HSE gives a (101) slab of CuBe₂GaS₄ [I4̄2m] (terminated by a half layer of Cu over S, from the bulk band edges) an ionisation energy of 6.19 eV.